{"compound": "Cs2CoBr4Cl2", "space_group": "Immm", "method": "r²SCAN+U+rVV10", "mean Bader charge (Cs) [e]": 0.85, "mean Bader charge (Co) [e]": 1.17, "mean Bader charge (Br) [e]": -0.43, "mean Bader charge (Cl) [e]": -0.58}
{"compound": "monoclinic Mn4FeGa", "space_group": "C2/m", "method": "r2SCAN", "largest spin moment within a sphere [μB]": 3.42}
{"compound": "orthorhombic LaIrIn4", "space_group": "Cmcm", "system": "iridium-193 Mössbauer spectra", "method": "r2SCAN", "isomer shift against Ir metal (Ir) [mm/s]": -0.14}
{"compound": "tetragonal AgAu2Zn2", "space_group": "P4/mbm", "method": "r2SCAN", "volume [Å³ per atom]": 16.6}